DFT results

clean Cu(100) surface, band of the antisymmetric Si-C stretch of CH3 bonded to Si (mixed with the rock of CH3 bonded to Si; 2 modes per cell) at the reacting site after the step SiMe3(NMe2) → SiMe3* + NMe2*, 1.0 nm² surface cell; rev-vdW-DF2 (remark: not checked against measurements; the product may have lower forms); per-cell infrared absorption intensity for light polarized normal to the surface 0.0 km/mol
Ge(001)-(2×1) with all other surface sites capped by Cl, reaction F* + H* → HF(g) (recombinative desorption) at the two atoms of one dimer (Ge-F and Sn-H), 2.56 nm² supercell; HSE06-D3(BJ)//r2SCAN+rVV10 with a ωB97M-V cluster correction (remark: not checked against measurements); reaction energy with products at infinite separation 1.19 eV; energy of reaction to the adsorbed products (desorption not included) 0.57 eV; E_des of the gaseous product 0.63 eV
N dangling bond, backed by two Si, with its N atom replaced by O, near the Si(001)/Si2N2O interface, 3.2 Å deep in a-Si2N2O, measured from interface 2; HISS (remark: one site in one model; not checked against measurements); passivation reaction energy (negative = exothermic) with O2 and N2 molecules as reservoirs, EF at mid-gap of Si -4.84 eV
non-crystalline Si3N4 with surface concentrations [NH2] = 4.3 nm⁻² and [NH] = 4.3 nm⁻², etch step (*N)2(*NH)Si(NH2) + HF(g) + NH3(g) → (*N)(*NH)SiF(NH2) + *NH + NH3(g) (HF breaking the Si-N back bond (to *N), with NH3 as the proton's relay), Si site, reactant r(Si-N) = 1.71, 1.71, 1.81, 1.85 Å, rupture of the 1.81 Å bond, A_cell = 1.16 nm²; r2SCAN+rVV10 (remark: this method missed its lab check on barriers; a lower path may exist; its edge-sharing tetrahedra may be unusually reactive; one patch of a glass that a learned potential made; one site of one small amorphous model; the surface is metastable, as it has a lower form); ETS (relative to separated reactants) 0.38 eV; E(TS) − E(adsorbed products) 1.00 eV